Calculated properties

transition-state theory on r2SCAN+rVV10 gives a single Ag adatom at a B step (with a triangular microfacet) of Ir(111) (remark: this method missed its lab check on barriers; the program warned about an electronic state; only a scale, as the barrier is under 3 kT) a terrace diffusion hop rate per path at 250 °C of 1.1e+11 s⁻¹ and a terrace diffusion hop rate per path at 400 °C of 2e+11 s⁻¹.
r2SCAN predicts that an In atom (bonded to 5 O; 3.83 Å from the defect) at interstitial H (charge -1; as a hydroxyl; nearest metals In at 2.1 Å, In at 2.4 Å, In at 2.4 Å, In at 2.7 Å and In at 2.8 Å) in amorphous In-Ga-O with In:Ga = 2:1 (remark: not checked against measurements; a learned potential made the glass; the structure isn't a minimum in HSE06; it may ionize in a larger cell; metals trap two of the electrons, and in HSE06 such forms are almost never as stable as charge +1; without the cell's charged background, about 0.2 eV higher per unit of positive charge; with the core hole its sign may differ) has an initial-state contribution to the In 1s binding energy shift from the average over In atoms in the defect-free film of 0.22 eV and an initial-state In 1s core-level shift (CLS) from the same atom's binding energy in the pristine structure of 0.12 eV.